Simulation summary

Compound & Case & Functional & Remark & Energy gained as the hydroxylated monolayer bonds to the metal and releases H2 (positive if favorable) [J/m²] \\
\hline
Cu(111) under a methylated silica monolayer that faces it with 2 metal-bound oxygens and 2 hydroxyl groups per Si8O12 cell & low-k model surface & r²SCAN & not checked against measurements; an idealized interface & 0.097 \\
Rh(111) under a methylated silica monolayer that faces it with 2 metal-bound oxygens and 2 hydroxyl groups per Si8O12 cell & low-k model surface & r²SCAN+rVV10 & not checked against measurements; an idealized interface; one of the cells came out magnetic & 0.374 \\